First-principles data

| Crystal | Space group | Case | Functional | Remark | Substitution energy [eV] |
|---|---|---|---|---|---|
| MoRu2Al | No. 225 | In at the Al position, 1 in 8 | r2SCAN | doubtful | 1.93 |
| dicobalt boride | No. 140 | Cl at the B position, 1 in 8 | PBE | - | 4.58 |
| NbNiSi | No. 216 | Ti at the Nb position, 1 in 8 | PBEsol | doubtful: it includes the strain energy of another functional's geometry | -1.39 |
| Mg2ZnO3 | No. 10 | Li at the Zn position, 1 in 8 | PET-OMat-S (machine-learned potential) | - | -1.08 |
| ZrTiS4 | No. 164 | Nb at the Zr position, 1 in 4 | LDA | doubtful: it includes the strain energy of another functional's geometry | 1.33 |
| MAX-phase Ti2AlN | - | S at the N position, 1 in 8 | LDA | doubtful: it includes the strain energy of another functional's geometry | 2.92 |
| VSi3C4 | P3m1 | B substituting for C (site 4 of 4), 1 in 16 | LDA | doubtful: it includes the strain energy of another functional's geometry | 1.71 |
| In5AlP4As2 | No. 8 | Pb at the In position (site 5 of 5), 1 in 15 | PBEsol | doubtful: it includes the strain energy of another functional's geometry | 1.32 |
| HfTiC | No. 65 | vanadium at the Ti position, 1 in 8 | PET-OMat-S (machine-learned potential) | - | 0.24 |
| tetragonal tungsten silicide | - | Ni at the Si position, 1 in 18 | MACE-MPA-0 (machine-learned potential) | - | 0.79 |
| rutile-type silicon(IV) oxide | - | Ge at the Si position, 1 in 8 | r²SCAN+D3(BJ) | doubtful: it includes the strain energy of another functional's geometry | 3.55 |
| Mg5Au | R32 | Pt substituting for Au, 1 in 4 | PBE | doubtful: it includes the strain energy of another functional's geometry | -0.50 |
| tetragonal caesium superoxide | - | Rb at the Cs position, 1 in 8 | PBEsol | - | 0.18 |
| zinc-blende SiGe | F-43m | Ga substituting for Si, 1 in 16 | r2SCAN | doubtful: it includes the strain energy of another functional's geometry | 0.14 |
| HfTaCN | No. 1 | Bi at the Hf position (site 2 of 3), 1 in 6 | PET-OMat-S (machine-learned potential) | - | 7.30 |
| Sb4Se3Te3 | - | P at the Te position (site 3 of 3) in a sheet, 1 in 6 | PET-OMat-S (machine-learned potential) | - | 0.91 |